Calculated properties

| crystal | space group | case | experiment | theory | remark | formation energy [eV per atom] |
|---|---|---|---|---|---|---|
| FePtNi | P3m1 | - | - | SevenNet-0 (machine-learned potential) | - | 0.08 |
| Hf2AsO2Br | P21 | - | - | MACE-MPA-0+D3(BJ) (machine-learned potential) | - | -2.26 |
| ordered HgS0.5Se0.5 | P3m1 | - | - | LDA | doubtful: it includes the strain energy of another functional's geometry | -0.20 |
| TaNbP2 | Imm2 | - | - | LDA | doubtful: it includes the strain energy of another functional's geometry | -1.07 |
| InGa3AlP4As | Cm | - | - | LDA | doubtful: it includes the strain energy of another functional's geometry | -0.37 |
| WVS4 | C2/m | sheet, 1 layer | - | PET-MAD-S 1.6 (machine-learned potential) | doubtful: it includes the strain energy of another functional's geometry | -0.98 |
| Sb2S3 | C2/m | sheet, number of layers: 1 | - | PBE+D3(BJ) | - | -0.29 |
| VCoSi | F-43m | - | - | PET-OMat-S (machine-learned potential) | - | -0.54 |
| hexagonal ReB2 | P63/mmc | - | - | RPBE | doubtful: it includes the strain energy of another functional's geometry | -0.41 |
| BaSrH3NO6 | P-6 | - | - | PBE+D3(BJ) | - | -1.63 |
| cubic SrF2 | Fm-3m | - | formation enthalpy = -1216.3 kJ/mol, or -4.202 eV/atom (298 K) | r2SCAN | - | -4.26 |
| Sn2GeSiO8 | C2 | - | - | MACE-MPA-0 (machine-learned potential) | - | -1.93 |